PBEsol on rescaled r2SCAN geometries predicts that a free-standing 0.72 nm thick (100) film of NiAl (space group Pm-3m) (5 atomic layers, both faces Al-terminated, with 6.1 N atoms/nm² adsorbed in an ordered layer on the top face) (remark: not checked against measurements) has a [E(slab + n N) − E(slab) − (n/2) E(N2)]/n without ZPE of -1.31 eV.

r2SCAN-D4/SMD//B3LYP-D4 predicts that the aqueous cleavage of the Si-H bond of SiH(SiH3)2-H (a cluster model of silicon) by two HF (extra explicit H2O: 3, etchant: 1 mol/L, preassociated, mechanism: associative) (remark: this method missed its lab check; the change with temperature is unreliable) has a per-bond log10 TST rate (rate in s⁻¹) for 1 M preassociated etchant at T = 80 °C of -1.0.

vdW-DF2 gives HCOOH precursor or reactant on an unpassivated β-Mo2N(001) surface (molecularly adsorbed at 0.69 per nm²) (remark: the surface is metastable, as it has a lower form) a minimum C-Mo distance between adsorbate C and surface Mo of 2.31 Å.

r²SCAN predicts that a vacant silicon site in alpha-quartz SiO2 (space group P3221) (N↑ − N↓ equivalent to 1 μB at q = -1 and 0 μB at q = -2, higher-lying local minimum at q = -2) (remark: one charge is never the lowest (negative U)) has a mass-weighted displacement ΔQ between charge states -1 and -2 of 3.71 amu^½ Å and a largest atomic displacement between the -1 and -2 charge states of 0.49 Å.